DFT results

Formula; Space group; Case; Functional; Remark; Result; measured
Ti6Ge5; Ibam; -; DFT-LDA; -; "density 6.52 g/cm³; energy above competing phases 12 meV/atom; states at Fermi level 0.89 per eV per atom"; -
Al2SiTe; Pna2_1; -; HSE; -; theoretical least direct gap 1.63 eV; -
LiCrTiO4; Imma; -; HSE; -; net magnetic moment 0.0 μB per atom; -
nickel hydrazinium sulfate (Ni(N2H5)2(SO4)2); P-1; (110) slab; r²SCAN+rVV10; -; surface energy 0.5 J/m²; -
Sr3RuO6; R-3; -; r²SCAN+U; -; "density 4.84 g/cm³; energy above competing phases 79 meV/atom"; -
Mg3RuO6; R-3; -; r²SCAN; -; net magnetic moment 0.2 μB per atom; -
Ho4PtGa12; Im-3m; -; r²SCAN; 4f moments left out; net magnetic moment 0.0 μB per atom; -
NiAs-type barium oxide; -; -; r²SCAN+rVV10; -; formation energy -2.8 eV per atom; BaO (Fm-3m): formation enthalpy = -558.2 kJ/mol (298 K)
Tl3OCl; P63/mmc; (10-11) surface; r²SCAN+rVV10; -; surface energy 0.3 J/m²; -
Fe3Co4Ga; Im-3m; -; r²SCAN; -; "largest atomic moment 3.05 μB; magnetisation 1.89 T; size of the spin polarisation at Fermi level 64 %; lead of parallel spins over the best other order 198.6 meV per magnetic atom"; -
hafnium indium carbide MAX phase; -; -; r²SCAN; -; formation energy -0.8 eV per atom; -
trigonal GST; -; -; r²SCAN+D4; -; volume 31 Å³ per atom; -
A-site-ordered perovskite SrCu3Sn4O12; -; (310) slab; r²SCAN; may be polar; surface energy 1.6 J/m²; -
PbMnO(BO3); Pnma; -; r²SCAN+U; -; net magnetic moment 0.6 μB per atom; -
TlAg2GaSe4; I-4; -; HSE06+D3; -; theoretical band gap 0.8 eV; -
CaNd2Ta2N6; I4/mmm; -; r²SCAN; -; formation energy -1.5 eV per atom; -